First-principles data

Task: estimate the HSE06 result for Pb3GeS4 (Pmn21).
Answer: calculated smallest direct gap 1.712 eV

Task: estimate the GLLB-SC result for a sheet of Ge2SeTe.
Answer: calculated smallest direct gap 1.178 eV

Q: What does HSE06 give for Rb2PbBr4 (C2/m) (remark: doubtful: it relaxed to a cell whose proportions differ from the given one's by over 8%)?
A: The calculated smallest direct gap is 3.873 eV.

Q: What does WC give for Pb2SiO4 (Pnma)?
A: The calculated smallest direct gap is 3.194 eV.

Q: What does evGW0@r2SCAN give for Au2SrGeO4 (I222)?
A: The calculated smallest direct gap is 2.705 eV and the median energy of the optical transitions is 7.456 eV.

Task: estimate the r²SCAN result for Zr3Pb2O8 (C2/m) (+1.5% biaxial strain in (010), no Poisson relaxation).
Answer: calculated smallest direct gap 3.747 eV

Task: estimate the optPBE-vdW result for C4H8I4Sn (P-421c) (+1% biaxial strain in the (110) plane).
Answer: calculated smallest direct gap 2.921 eV

Task: estimate the r²SCAN result for NiCaCl6 (R-3).
Answer: calculated smallest direct gap 0.915 eV

Q: What does r2SCANh give for C10H8Br2Cl2N2Pt (P-1)?
A: The calculated smallest direct gap is 3.116 eV.

Task: estimate the HSE06 result for CuGa2PSe2 (I-4m2).
Answer: calculated smallest direct gap 1.327 eV and median energy of the optical transitions 5.532 eV

Q: What does GW (G0W0@r2SCAN) give for TaLi7O6 (R3) (biaxially strained by -0.5% in the (10-10) plane)?
A: The calculated smallest direct gap is 7.309 eV.

Task: estimate the HSE06 result for BiSn2SbS5 (Cmc21) (in the Sn2BiSbSe5 lattice).
Answer: calculated smallest direct gap 1.139 eV

Task: estimate the HSE06 result for NaCaLaBr6 (P3) (on the lattice of NaSrLaBr6).
Answer: calculated smallest direct gap 5.170 eV

Q: What does evGW@r2SCAN give for Cs3SF (Pm-3m) (in the Rb3SF lattice)?
A: The calculated smallest direct gap is 5.027 eV.

Q: What does HSE06 give for PbS (P63mc) (+2% biaxial strain in (0001), no Poisson relaxation)?
A: The calculated smallest direct gap is 0.766 eV.
As measured, unstrained PbS (rocksalt, Fm-3m) has a smallest direct gap of 0.41 eV (300 K).

Task: estimate the HSEsol result for GaCd2LiS4 (I-4) (biaxially strained by +1.5% in the (001) plane).
Answer: calculated smallest direct gap 2.778 eV